{"compound": "Sr7Pb3N2", "space_group": "Cmmm", "system": "(010) facet", "method": "r²SCAN", "surface energy [J m⁻²]": 0.64}
{"compound": "LiMnB2O5", "space_group": "P2_1/c", "method": "r²SCAN+U", "K0 [GPa]": 66}
{"compound": "ZnO", "space_group": "F-43m", "method": "HSE06", "calculated energy gap [eV]": 2.41, "expt.": "band gap = 3.27 eV (zinc blende)"}
{"compound": "YInSe2", "space_group": "R-3m", "method": "r²SCAN", "volume [Å³/atom]": 28.6}
{"compound": "Y4ZrSi3", "space_group": "P-31m", "method": "PBEsol", "magnetization M [μB/atom]": 0.00}
{"compound": "YInSe3", "space_group": "R3m", "system": "neutral selenium monovacancy (V_Se)", "method": "r²SCAN+rVV10", "change in net magnetic moment per vacancy [Bohr magnetons]": 0.00}
{"compound": "Ta7Nb8PtC16", "space_group": "P-1", "system": "(100) facet", "method": "r²SCAN", "surface energy [J m⁻²]": 1.78}
{"compound": "Hf24InSi15", "space_group": "Imm2", "method": "r²SCAN", "magnetization M [μB/atom]": 0.00}
{"compound": "Ag4HgGe2S7", "space_group": "Cc", "system": "(010) surface", "method": "r²SCAN", "remark": "on (010), next to Ge and S", "activation barrier Ea for dissociative adsorption of H2(g) calculated with the r2SCAN functional [eV]": 0.407, "EFS(H2 dissociation, adjacent fragments, r²SCAN) [eV]": -0.70, "energy of the H2 dissociation transition state with the r2SCAN functional [eV]": 0.41}
{"compound": "Ag2HgSiSe4", "space_group": "I-42m", "method": "DD-RSH-CAM with spin-orbit coupling", "calculated energy gap [eV]": 1.18}
{"compound": "SrPbO2", "space_group": "P2_1/m", "method": "HSE06", "calculated energy gap [eV]": 3.21}
{"compound": "Pb3O2Br2", "space_group": "Pnma", "method": "r²SCAN", "ε∞ (r2SCAN)": 4.95}
{"compound": "Zn17FeW18N36", "space_group": "C2/m", "method": "r²SCAN", "volume [Å³/atom]": 9.8}
{"compound": "Nd2Rh4In3", "space_group": "C2/m", "system": "(010) facet", "method": "r²SCAN", "surface energy [J m⁻²]": 0.93}
{"compound": "PrNi5B2", "space_group": "Immm", "system": "(103) facet", "method": "RPBE", "remark": "on (103), next to Ni and Pr", "E_ads(dissociated CH4, adjacent fragments, RPBE) [eV]": 0.37}
{"compound": "olivine-type Ca2GeO4", "method": "HSE06 with spin-orbit coupling where it matters, over all directions", "conduction-band effective mass [m_e]": 0.47}